Simulation summary

formula & system & theory & remark & infrared band strength per cell for out-of-plane polarisation [km/mol] \\
\hline
amorphous SiO$_{2}$ surface carrying 4.1 × 10¹⁴ OH/cm² & band of the Si-O stretch of OH bonded to Si (mixed with the motion of the slab's own bonds; the lower in wavenumber of 2 such; 3 modes per cell), cell area 1.5 nm² & HSE06-D3(BJ) & not checked against measurements; one small patch, and a learned potential made the glass & 63 \\
pristine Si(001)(2×1) & band of the As-H stretch of AsH2 bonded to Si (the lower in wavenumber of 2 such; one mode per cell) at the reacting site after the step AsH3(g) → AsH2* + H* (at the two atoms of one dimer (bare Si and bare Sn)), cell area 2.4 nm² & GGA-PBEsol & not checked against measurements; the product may have lower forms & 0.5 \\